DFT results

Co<sub>2</sub>Ge(100) slab (space group #62) by RPBE -> work function Φ 4.42 eV
BeIr<sub>2</sub>Tb<sub>2</sub>(100) slab (space group #15) by r2SCAN -> work function Φ 3.36 eV
Rh<sub>2</sub>SrAs<sub>2</sub>(116) slab (space group #139) by r2SCAN -> work function Φ 3.48 eV
IrScSr<sub>2</sub>O<sub>6</sub>(31-1) slab (space group #12) by r2SCAN -> work function Φ 4.89 eV
Pd<sub>2</sub>YSi<sub>2</sub>(103) slab (space group #139) by r²SCAN+rVV10 -> work function Φ 4.18 eV
ZnIrTi(10-10) slab (space group #164) by r2SCAN -> work function Φ 3.92 eV
AgCuCa<sub>3</sub>(100) slab (space group #11) by r²SCAN+rVV10 -> work function Φ 3.02 eV
RhNbP(112) slab (space group #62) by r2SCAN -> work function Φ 4.51 eV